Calculated properties

surface reaction SiBrI2_ads → SiBrI_ads + I_ads on tetragonal MoSi2(110) terminated by both Mo and Si atoms
functional: RPBE//rev-vdW-DF2
remark: not checked against measurements
ΔE_rxn (species adsorbed separately): -0.11 eV

zinc-blende InP (space group F-43m), Mn on In's site, net spin 4 μB at charge 0 and 5 μB at charge -1
functional: DFT-r2SCAN
remark: depends on the cell's size; this method missed its lab check
(0/1−) acceptor level above the valence band: 0.19 eV
(0/1−) acceptor level below the conduction band: 0.84 eV
measured: InP (F-43m): defect level above the valence band = 230 meV (for Mn, acceptor)

non-crystalline In-Zn oxide of metal composition In:Zn = 2:1, Zn atom (bonded to 4 O; 2.20 Å from the defect) at an O vacancy holding one H (charge +1; as H on metal; the missing O was bonded to 2 In and 2 Zn; nearest metals Zn at 2.2 Å, Zn at 2.3 Å, In at 2.3 Å, In at 2.6 Å and In at 3.0 Å)
functional: DFT-r2SCAN
remark: not checked against measurements; a learned potential made the glass; without the cell's charged background, about 0.2 eV higher per unit of positive charge; with the core hole its sign may differ
Zn 1s BE shift (initial state only) vs. mean Zn BE of the defect-free film: 0.39 eV
initial-state contribution to the Zn 1s binding energy shift, referenced to the same atom with no defect present: 0.39 eV

ceria (CeO2) (space group Fm-3m), Sc on Ce's site, net spin 2 μB at charge +1 and 1 μB at charge 0
functional: HISS
remark: the same atoms are lower as another defect; such values missed their lab check
Franck–Condon shift d_FC in charge state +1, from the geometry of charge state 0: 1.01 eV
HR factor, q = +1, starting at the q = 0 geometry: 30
1D effective phonon energy ħΩ, charge +1, +1/0 CCD: 30 meV
Franck–Condon shift d_FC in charge state 0, from the geometry of charge state +1: 1.57 eV
HR factor, q = 0, starting at the q = +1 geometry: 48
1D effective phonon energy ħΩ, charge 0, +1/0 CCD: 31 meV

monoclinic HfO2, Al_Hf-Cu_i associate, charge -1, spin 1/2, about C1 symmetry, nucleus: Hf with 7 O at 2.08 to 2.28 Å and 1 Cu at 2.60 Å, 2.6 Å from the atom with the most spin
functional: r2SCAN on HSE06 geometries
remark: hardly checked against measurements for such a metal; this charge is never the stable one; the orbital term is left out, and may be large; the isotropic part lacks core polarization
Hf-177 isotropic HFCC: 26.4 MHz
dipolar ¹⁷⁷Hf hyperfine coupling constant T (A∥ = a_iso + 2T): 7.49 MHz

amorphous Si3N4 surface terminated with 4.3 NH2 and 4.3 NH per nm², etch step (*N)3SiF + HCl(g) → (*N)2SiClF + *NH (HCl breaking the Si-N back bond), 1.16 nm² slab cell, reaction at the Si with starting bonds of 1.61 Å to F and 1.74, 1.74 and 1.75 Å to N, of which the 1.74 Å one is cleaved
functional: r2SCAN+rVV10
remark: this method missed its lab check on barriers; a higher saddle may lie on the way; its edge-sharing tetrahedra may be unusually reactive; one patch of a glass that a learned potential made; one site of one small amorphous model; the saddle covers only a later part of the step; the saddle covers only part of the step; the surface is metastable, as it has a lower form
reverse barrier height: 1.73 eV

sapphire (Al2O3), Ga_Al-V_O associate, charge +1, spin 1/2, about C1 symmetry, nucleus: O with 3 Al at 1.83 to 1.98 Å and 1 Ga at 2.05 Å, 2.05 Å from the atom with the most spin
functional: DFT-HSE06
remark: this charge is never the stable one
p-orbital spin population in the atom's PAW sphere: 0.038 electrons

Nb at the Σ7 (0001) twist GB in hcp Ru, 1 solute atom per 1.33 nm²
functional: DFT-PBEsol
remark: the same calculation in r2SCAN missed its lab check
lowest segregation energy, referenced to a substitutional site in bulk Ru (negative values favour segregation): -0.35 eV

cluster of 6 Ti atoms on α-cristobalite SiO2(101) terminated by 2.4 OSi(CH3)3 and 2.4 OH groups per square nanometer
functional: r2SCAN+rVV10
remark: this method missed its lab check; reactions weren't searched for, so a lower one may exist
energy of the configuration with broken surface bonds relative to the lowest-energy intact one: -9.10 eV

HfSiO4 (space group I41/amd), N on O's site, net spin 0 μB at charge +1 and 1 μB at charge 0
functional: DFT-HSE06
remark: one charge is never the lowest (negative U); the same atoms are lower as another defect; the spin is unsure
(1+/0) donor level above the valence band: 1.40 eV
(1+/0) donor level below the conduction band: 5.84 eV

amorphous InGaZnO4 generated with a cooling rate of 3 K/ps, O atom (neighbours Ga at 1.82 Å (which has 4 O), Zn at 1.94 Å (4 O), In at 2.07 Å (5 O)), quenched, defect-free, sample ID 6, 1 eV broadening applied, energy calibrant: measured ZnO peak
functional: LAK with a full core hole on r2SCAN geometries
remark: not checked against measurements; a learned potential made the glass
O K-edge XAS peak cross-section (1st of 3 peaks): 0.99 Mb
O K-edge XAS peak cross-section (peak 2 of 3): 0.83 Mb
σ_abs at the 3rd of 3 O K-edge peaks: 0.37 Mb

a 5-atom Ni cluster on bare TiC(100), unreacted with the surface
functional: r2SCAN+rVV10
remark: this method missed its lab check; the program warned about an electronic state
energy of the heaped or upright form relative to the flat-lying form: -0.28 eV

the first intermediate in the aqueous cleavage of the Si-Si bond of SiH3-SiH3 (a cluster model of silicon) by F⁻, 4 further explicit waters, etchant at 1 mol/L, associative path; at this point: adduct
functional: ωB97M-V/SMD//B3LYP-D4
Wiberg bond index of the Si–Si bond to the leaving group: 0.98
IAO charge on the central Si atom: 0.56 e
leaving-silicon IAO charge: 0.33 e
bond order (Wiberg) of the new Si–F linkage: 0.27

single NO molecule on a suspended graphene membrane with one hydrogen-passivated pore (six atoms of one ring removed, 6 edge sites, one H per site), at the transition state for permeation
functional: r2SCAN+rVV10
intramolecular N-O bond length: 1.185 Å
hole enlargement (displacement away from the guest in the sheet plane, averaged over the nearest atoms): 0.07 Å
largest shift in position of a sheet atom: 1.02 Å
ΔE_def of the membrane: 0.40 eV
total spin magnetic moment: 1.01 μ_B

3C-SiC, Ag_Si, 3C stacking, S = 1 center with charge +1, roughly C_3v-symmetric
functional: r2SCAN on HSE06 geometries
total net spin on silver atoms: 0.28 electrons
total net spin on carbon atoms: 1.61 electrons
total net spin on silicon atoms: 0.10 electrons

SiBr2Cl2 adsorbed at the Si-terminated ZrSi2(021) surface, indexed with c < a < b
functional: r2SCAN+rVV10//rev-vdW-DF2
remark: the same calculation in rev-vdW-DF2 missed its lab check on binding energies
harmonic ΔG_ads at 200 °C, 10 Pa: 0.84 eV
harmonic ΔG_ads at 300 °C, 10 Pa: 1.10 eV
harmonic ΔG_ads at 400 °C, 10 Pa: 1.35 eV

Al(EtCp)(CH3)2 adsorbed on Al-terminated Ni2Al3(10-11)
functional: detailed balance with unit sticking on optB88-vdW//rev-vdW-DF2
remark: the same calculation in rev-vdW-DF2 missed its lab check on binding energies; an adsorbate's ring lies on the surface, and has nearly left its metal
desorption rate constant at 200 °C, log10(k/s⁻¹): -2.8
desorption rate constant at 300 °C, log10(k/s⁻¹): 0.9
desorption rate constant at 400 °C, log10(k/s⁻¹): 3.6

gas-phase formation of BBr2I and SiH2BrI from BBr3 and SiH2I2 via ligand exchange
functional: r2SCAN-D4//ωB97X-D3(BJ)
remark: not checked against measurements
Δ_rH(298 K): 6.1 kJ mol⁻¹

gas-phase protolysis Ru(Me-amd)2(CO)2 + H2O2 → Ru(Me-amd)(OOH)(CO)2 + HMe-amd, HMe-amd: N,N'-dimethylacetamidine, Me-amd: N,N'-dimethylacetamidinate
functional: transition-state theory with Eckart tunneling on r2SCAN-D4//ωB97X-D3(BJ)
remark: the same calculation in ωB97M-V missed its lab check on rates
log₁₀ of the second-order rate constant (cm³ molecule⁻¹ s⁻¹) in the infinite-pressure limit at 100 °C: -17.6
log₁₀ of the second-order rate constant (cm³ molecule⁻¹ s⁻¹) in the infinite-pressure limit at 200 °C: -17.0
log₁₀ of the second-order rate constant (cm³ molecule⁻¹ s⁻¹) in the infinite-pressure limit at 300 °C: -16.6
log₁₀ of the second-order rate constant (cm³ molecule⁻¹ s⁻¹) in the infinite-pressure limit at 400 °C: -16.3

gas-phase ligand exchange Ir(Me-amd)(CO)2 + Si2H6 → IrH(CO)2 + CH3NC(CH3)N(CH3)SiH2SiH3, Me-amd: N,N'-dimethylacetamidinate
functional: PBE0-D3(BJ)//ωB97X-D3(BJ)
remark: not checked against measurements
ΔH_TS (298 K, singlet, step 1 of 2, vs. separated reactants): 27.0 kJ mol⁻¹

bare rutile SnO2(110), ordered monolayer of the carboxylic acid C12H22O2 (R-COOH → RCOO* + H*, R = undec-10-enyl, H* on a surface anion), grafting density 2.33 molecules/nm², 1 per simulation cell
functional: BEEF-vdW on rev-vdW-DF2 geometries
remark: this kind of calculation missed its lab check; sensitive to the slab's thickness; such changes were mostly too negative
surface-dipole contribution to the work function change on coating (vacuum-level step, no band bending): -1.87 eV

a Ga dangling bond (backed by three N) near the interface of SiO2 on the polar faces of GaN, 0.7 Å into the GaN from interface 1, the Ga face, (0001), of GaN against SiO2, total charge 0, reaction: among the atoms of Ga-H + HF, a step that breaks Ga-O and F-H and forms Ga-F and H-H
functional: r2SCAN+rVV10
remark: one path at one site in one model; the H2 is bound to the site; an end point may not be fully relaxed; the path dips below its end; not checked against measurements
energy of the reaction end point, taking the isolated charge-neutral passivated site plus HF(g) as zero: -1.04 eV

unsupported 6-cation-layer Hf0.5Zr0.5O2 (-111) slab cleaved from the monoclinic P21/c phase, Hf and Zr in alternate planes, with 2 H2O taken up on each face, doped with 1 Ge for Hf per 44 Å² cell, dopants in the outermost cation layer at the face with the higher vacuum level before doping
functional: one-shot HSE06 on r2SCAN+rVV10 orbitals and geometries
remark: not checked against measurements; includes a lasting rearrangement of the host; sensitive to the arrangement of H; the k-mesh can miss a band edge
ionization energy of the face with the higher pre-doping vacuum level: 6.88 eV
ionisation potential at the surface with the lower vacuum level before doping: 7.28 eV
EA, face with the higher undoped vacuum level: 1.35 eV
electron affinity on the side that had the lower vacuum level in the undoped film: 1.74 eV
calculated bandgap energy (counting any surface states): 5.53 eV

bare Ir(111), ordered monolayer of the alcohol C4H10O (R-OH → RO* + ½ H2, R = butyl), 4.49 molecules per nm², 2 per cell
functional: r2SCAN+rVV10 on rev-vdW-DF2 geometries
remark: not checked against measurements; a thicker slab probably binds a little more strongly
grafting energy per molecule from the vapour onto the ungrafted surface (favourable when negative): -0.36 eV